Calculations on gaseous Pt(MeCp)⁻ (singlet, rearranged, anion of: (methylcyclopentadienyl)platinum) with ωB97X-D3(BJ) yield a minimum internuclear distance r_min(Pt–C) of 2.003 Å.
Calculations on gaseous Pt(CO)3(SMe2) with PBE0-D3(BJ) yield a smallest Pt-C interatomic distance, central atom to ligand of 1.915 Å, a longest Pt-C bond length, centre to ligand of 1.925 Å, a Pt-L bond length (L bound through S) of 2.541 Å, a q(Pt) of the central atom, IAO of 0.66 e and a Q_Bader of the central Pt of 0.25 e.
Calculations on gaseous PtCpMe3 with PBE0-D3(BJ) yield a smallest Pt-C interatomic distance, central atom to ligand of 2.048 Å, a longest Pt-C bond length, centre to ligand of 2.320 Å, a q(Pt) of the central atom, IAO of 1.02 e and a Q_Bader of the central Pt of 0.53 e.
Calculations on gaseous Pt(CO)3(CNMe) (CNMe: methyl isocyanide) with PBE0-D3(BJ) yield a smallest Pt-C interatomic distance, central atom to ligand of 1.935 Å, a longest Pt-C bond length, centre to ligand of 2.012 Å, a q(Pt) of the central atom, IAO of 0.85 e and a Q_Bader of the central Pt of 0.33 e.
With ωB97X-D3(BJ), we obtain for gaseous PtMe3(OH)⁺ (doublet, rearranged, cation of: hydroxotrimethylplatinum) a minimum internuclear distance r_min(Pt–C) of 2.025 Å and a d(Pt–O) of 1.847 Å.
Calculations on gaseous Pt(CH3)3Cp with PBE0-D3(BJ) yield a distance from the Pt centre to the nearest C ligand atom of 2.048 Å, a longest Pt-C bond length from the central atom to a ligand of 2.32 Å, a partial charge on the central Pt from intrinsic atomic orbitals of 1.02 e and a Bader partial charge on the central platinum atom of 0.53 e.
Calculations on gaseous Pt(C2H4)(CO)3 (name: tricarbonyl(ethylene)platinum) with ωB97X-D3(BJ) yield a shortest Pt–C bond length (central atom to ligand) of 1.949 Å, a largest Pt–C separation between centre and ligand of 2.310 Å, a θ_min(C–Pt–C) of 108 °, a maximum bond angle θ(C-Pt-C) of 113 °, a smallest C-Pt-C2H4 angle of 101 degrees and a largest C-Pt-C2H4 angle of 111 degrees.
With ωB97X-D3(BJ), we obtain for gaseous PtMe2(cod)⁺ (doublet, cation of: (1,5-cyclooctadiene)dimethylplatinum) a shortest Pt–C bond length (central atom to ligand) of 2.040 Å, a largest Pt–C separation between centre and ligand of 2.296 Å, a θ(C–Pt–C) of 97 ° and a C-Pt-cod angle of 131 degrees.